- Ba2ZrTiO6 (#123), biaxial ε_∥ = -2%, (001) plane: SevenNet-0 (machine-learned potential) atomic volume 13.9 Å³/atom
- β-pyrochlore CsOs2O6, biaxial ε_∥ = +1.5%, (001) plane: PET-OMAD-S (machine-learned potential) atomic volume 14.7 Å³/atom
- Al4PAs2Sb (#160): vdW-DF-cx atomic volume 24.3 Å³/atom
- Zr6CN3 (#146), uniaxial [0001] strain of +2.25%: DFT-LDA atomic volume 14.2 Å³/atom